Simulation summary

beta-Si3N4 in P6_3/m, no. 176, Si self-interstitial, charge -3, spin 1/2, about C3h symmetry, nucleus: Si with 3 Si at 2.34 Å, part of the defect and with the most spin by DD-PBE0 on HSE06 geometries (remark: the isotropic part lacks core polarization) => A_iso(²⁹Si) -41.8 MHz, A_dip(²⁹Si) (A∥ = A_iso + 2A_dip) -71.1 MHz
diamond cubic Si in Fd-3m, C on Si's site next to a vacancy of Si, charge -1, spin 1/2, about Cs symmetry, nucleus: Si with 4 Si at 2.36 Å, 3.8 Å from the atom with the most spin by PBEsol on HSE06 geometries (remark: the isotropic part lacks core polarization) => A_iso(²⁹Si) -19.8 MHz, A_dip(²⁹Si) (A∥ = A_iso + 2A_dip) -4.29 MHz